First-principles data

Calculations on Ag substituting for Mg in chalcopyrite MgSiP2 (space group I-42d) (1 in 10) with r²SCAN+D3(BJ)-ATM yield a substitution energy of 2.28 eV.
With DFT (LDA), we obtain for a sheet of TaMoReS6 an electron affinity of 4.75 eV.